{"compound": "V₂W", "space_group": "P6₃/mmc", "system": "(101̄0) face, 12.7 Å thick film", "method": "DFT-PBEsol", "DOS near EF (about ±0.2 eV) [states/eV per atom]": 0.909}
{"compound": "Au₂Al", "space_group": "Cmc2₁", "system": "(010) face, 17.7 Å thick film", "method": "BEEF-vdW", "DOS near EF (about ±0.2 eV) [states/eV per atom]": 0.303}
{"compound": "PdNiSb", "space_group": "F-43m", "system": "(110) surface, 8.3 Å film", "method": "DFT-PBEsol", "DOS near EF (about ±0.2 eV) [states/eV per atom]": 0.749}
{"compound": "Al2VO5", "space_group": "Cmcm", "system": "(001) surface, 14.3 Å film", "method": "DFT-r2SCAN", "DOS near EF (about ±0.2 eV) [states/eV per atom]": 0.091, "spin polarization near the Fermi level [%]": 100, "max. atomic spin moment ms [Bohr magnetons]": 0.907}
{"compound": "Ta₇Se₁₂", "space_group": "C2/m", "system": "freestanding sheet, 1 monolayer", "method": "DFT-r2SCAN", "DOS near EF (about ±0.2 eV) [states/eV per atom]": 0.444}
{"compound": "Y₆Bi₃TeSe₂", "space_group": "C2/m", "system": "(010) face, 12.8 Å thick film", "method": "r²SCAN+SOC", "DOS near EF (about ±0.2 eV) [states/eV per atom]": 0.507}
{"compound": "Ti₂GaC MAX phase", "space_group": "P6₃/mmc", "system": "(112̄0) face, 6.1 Å thick film", "method": "AM05", "DOS near EF (about ±0.2 eV) [states/eV per atom]": 0.726}
{"compound": "CaLaSi₂", "space_group": "Cmcm", "system": "(001) face, 6.6 Å thick film", "method": "r²SCAN+D3(BJ)", "DOS near EF (about ±0.2 eV) [states/eV per atom]": 0.379}
{"compound": "Y5P4Sb", "space_group": "R-3m", "method": "DFT-HSE06", "DOS near EF (about ±0.2 eV) [states/eV per atom]": 0.107}
{"compound": "Ag₇Cu", "space_group": "P4/mmm", "system": "(110) face, 10.1 Å thick film", "method": "DFT-HSE06", "DOS near EF (about ±0.2 eV) [states/eV per atom]": 0.214}
{"compound": "Ti₃InN", "space_group": "C2/m", "method": "r²SCAN-L", "DOS near EF (about ±0.2 eV) [states/eV per atom]": 0.662}
{"compound": "SrMgGa4", "space_group": "P6/mmm", "method": "DFT-r2SCAN", "DOS near EF (about ±0.2 eV) [states/eV per atom]": 0.419}
{"compound": "LaFe", "space_group": "R3̄m", "system": "(112̄0) face, 5.9 Å thick film", "method": "HSEsol", "DOS near EF (about ±0.2 eV) [states/eV per atom]": 0.650, "spin polarization near the Fermi level [%]": -25.94}
{"compound": "Pt₂In₃", "system": "thin film exposing the (0001) face, thickness ≈ 11 Å, Ga substituted for the outermost In", "method": "DFT (LDA)", "DOS near EF (about ±0.2 eV) [states/eV per atom]": 0.347}
{"compound": "TiIrZn₂", "space_group": "P2₁/m", "system": "(001) face, 10.0 Å thick film", "method": "DFT-r2SCAN", "DOS near EF (about ±0.2 eV) [states/eV per atom]": 0.441}
{"compound": "TiMoAl₂", "space_group": "Imm2", "system": "(010) face, 8.4 Å thick film", "method": "mBEEF", "DOS near EF (about ±0.2 eV) [states/eV per atom]": 0.693}
{"compound": "TiPd", "space_group": "P4/mmm", "system": "(110) face, 9.9 Å thick film", "method": "HISS", "DOS near EF (about ±0.2 eV) [states/eV per atom]": 0.606}
{"compound": "Ni₃Ga₂Al", "space_group": "P3̄m1", "system": "(112̄0) face, 8.1 Å thick film", "method": "DFT-HSE06", "DOS near EF (about ±0.2 eV) [states/eV per atom]": 0.337}
{"compound": "MgFe₄Sn₆", "space_group": "I4̄2m", "system": "(100) face, 9.8 Å thick film", "method": "DFT-r2SCAN", "DOS near EF (about ±0.2 eV) [states/eV per atom]": 0.442, "max. atomic spin moment ms [Bohr magnetons]": 2.891}
{"compound": "Sc₃Zn₇Ga₂", "space_group": "C2/m", "system": "(100) face, 8.5 Å thick film", "method": "DFT (LDA)", "DOS near EF (about ±0.2 eV) [states/eV per atom]": 0.677}
{"compound": "CaNiIn2", "space_group": "Cmcm", "system": "(001) surface, 7.5 Å film", "method": "HSEsol", "remark": "doubtful", "DOS near EF (about ±0.2 eV) [states/eV per atom]": 0.515}
{"compound": "BaGa₂Ge₂", "space_group": "Cmcm", "system": "(110) face, 12.2 Å thick film", "method": "DFT-HSE06", "DOS near EF (about ±0.2 eV) [states/eV per atom]": 0.190}
{"compound": "Zr₂O", "system": "thin film exposing the (010) face, thickness ≈ 8 Å, Ti substituted for the outermost Zr", "method": "PBEsol+U", "DOS near EF (about ±0.2 eV) [states/eV per atom]": 0.543, "spin polarization near the Fermi level [%]": 22.20, "max. atomic spin moment ms [Bohr magnetons]": 1.289}
{"compound": "BaRu₂BP", "space_group": "I4mm", "method": "DFT-r2SCAN", "DOS near EF (about ±0.2 eV) [states/eV per atom]": 0.220, "VRH shear modulus G [GPa]": 51.19, "isotropic Young's modulus in the Voigt–Reuss–Hill (VRH) scheme [GPa]": 130.2, "C11 [GPa]": 225.7, "C12 [GPa]": 73.29, "C13 [GPa]": 50.88}